DFT results

At the r2SCAN+rVV10//rev-vdW-DF2 level, CHCCH* dissociation into CHC* and CH* on Ru(10$\bar{1}$1) (remark: not checked against measurements) shows a reaction energy with each species adsorbed separately of -0.88 eV. At the optB88-vdW//rev-vdW-DF2 level, the reaction SiF2CH3* → CH3* + SiF2* on Mo(110) (remark: not checked against measurements) shows a reaction energy with each species adsorbed separately of -0.02 eV.